Crystal; Symmetry; Case; Functional; Remark; Result
NbCo2Ni; R-3m; (0001) surface, 12.3 Å film; DFT (PBEsol); -; theoretical Eg 0.00 eV
rhombohedral CdAlSbS; #160; -; r2SCAN meta-GGA; -; me* 0.16 mₑ
monoclinic V5GaGe2; #15; neutral Ge-on-Ga antisite (Ge_Ga), simulation box of 32 atoms; r2SCAN meta-GGA; -; "average outward movement of the atoms coordinating the defect site -0.008 Å; maximum host-atom displacement 0.020 Å"
trigonal ScPdGe; #157; Si dopant on a Ge site (SiGe) (next to 6 Pd and 3 Sc), 1/9 substitution; r2SCAN meta-GGA; -; substitution energy -0.28 eV
La3FeAu; C2/m; (010) surface, 7.7 Å film; r2SCAN meta-GGA; -; "mean distance to the closest neighbouring atom 2.671 Å; extent of the slab's atomic coordinates along the surface normal 7.557 Å; smallest interatomic separation 2.224 Å"
orthorhombic Sr4Au6AlGa; #42; -; HSE06 hybrid DFT; -; theoretical Eg 0.00 eV
Cd7SSe2Te4; Cm; Mn substituting for Cd (site 4 of 7), 1 in 14; DFT-LDA; doubtful: it includes the strain energy of another functional's geometry; substitution energy 0.62 eV
PbTaNbV2O11; R3m; -; SevenNet-l3i5 (machine-learned potential); -; mean atomic volume 16.1 Å3/atom
rhombohedral Ba2PtPdGa6; #166; neutral Pd vacancy (VPd), simulation box of 40 atoms; r2SCAN meta-GGA; -; electronic density of states near the Fermi level (within about 0.4 eV) 0.309 states/eV per atom
monoclinic MgV2Cl6; #12; two-dimensional (2D) nanosheet, 1 ML; DFT-LDA; not the ground state; largest atomic spin magnetic moment 2.823 Bohr magnetons
monoclinic ordered Zr0.5Ti0.5Te2; #10; -; MS-B86bl; doubtful; electronic density of states near the Fermi level (within about 0.4 eV) 0.374 states/eV per atom
rhombohedral CdPb3Ta4O14; #166; -; vdW-DF2; -; theoretical Eg 2.07 eV
tetragonal ordered Mg0.75Zn0.25Se; #121; -; HSE06 hybrid DFT; -; me* 0.19 mₑ
monoclinic Sr2Sc2O5; #12; (010) face, d_slab = 6.2 Å; BLYP; -; electron affinity χ 0.32 eV
NaIn2I3; Immm; -; HSE06 hybrid DFT; -; E_form -0.86 eV per atom
tetragonal Zn2SnSiAs4; #121; neutral native Si interstitial (Si_i), simulation box of 32 atoms; CAM-B3LYP; -; largest atomic spin magnetic moment 0.000 Bohr magnetons
tetragonal GdPtSi; #109; -; HISS; -; "electronic density of states near the Fermi level (within about 0.2 eV) 0.428 states/eV per atom; spin polarisation of the electronic states near the Fermi level 4.65 %; largest atomic spin magnetic moment 7.144 Bohr magnetons"
hexagonal Ag2V3S6Se; #189; (10-10) face, d_slab = 9.4 Å; r2SCAN meta-GGA; doubtful; surface energy γ 0.93 J/m²
hexagonal InAl2P2As; #186; (10-10) face, d_slab = 3.5 Å; HSE06 hybrid DFT; -; theoretical direct band gap 2.665 eV
TaNO; C2/m; Ir substituting for Ta (next to 3 N and 3 O), 1 in 12; DFT-LDA; doubtful: it includes the strain energy of another functional's geometry; substitution energy 7.82 eV
monoclinic Mg2Zn3Se2Te3; #8; Al dopant on a Zn site (AlZn) (site 1 of 3), 1/9 substitution; HSE06 hybrid DFT; -; substitution energy 1.53 eV
monoclinic W2HfTiSi2Ge6; #5; -; PET-OMat-S (machine-learned potential); -; E_form -0.20 eV per atom
tetragonal YSc2N3; #129; (100) face, d_slab = 6.5 Å; r2SCAN meta-GGA; -; IP 3.28 eV
monoclinic GeSb4S7; #11; P dopant on a S site (PS) (site 6 of 7), 1/28 substitution; DFT-LDA; doubtful: it includes the strain energy of another functional's geometry; substitution energy 1.91 eV
YTaN2O; Pmc21; (110) surface, 9.0 Å film; r²SCAN+rVV10; -; IP 4.62 eV
tetragonal BaSc2As2; #139; -; DFT (PBEsol); -; E_form -1.09 eV per atom
trigonal Zr2TiNb3N6; #156; B dopant on a N site (BN) (site 3 of 6), 1/24 substitution; HSE06 hybrid DFT; doubtful: it includes the strain energy of another functional's geometry; substitution energy 2.55 eV
monoclinic Na3AgAu2C6; #12; -; HSE06 hybrid DFT; -; theoretical Eg 2.07 eV
orthorhombic SrFe2NAs; #63; Ni dopant on an As site (NiAs), 1/6 substitution; PBEsol+DMFT; -; "maximum PM-phase persistent d-shell moment 2.267 Bohr magnetons; maximum equal-time d-shell moment 2.645 Bohr magnetons"
hexagonal magnesium cyanamide; #194; (11-20) face, d_slab = 4.9 Å; HSE06 hybrid DFT; -; theoretical direct band gap 3.993 eV
hexagonal gallium telluride; #194; Cu dopant on a Te site (CuTe), 1/16 substitution; r²SCAN+D3(BJ); -; "lattice constant a 4.045 Å; unit-cell parameter c 16.83 Å; average distance from the dopant site to its 3 nearest neighbors 2.442 Å; relative change in volume per atom -2.209 %"
Fr4AuCl3; Cmmm; neutral Fr interstitial, 32-atom cell, from the pure elements; rVV10; doubtful: it includes the strain energy of another functional's geometry; E_f 1.13 eV